DFT results

We ran r²SCAN on sulvanite copper niobium selenide (space group #215) and found that its mean LO phonon frequency ωLO is 33 meV.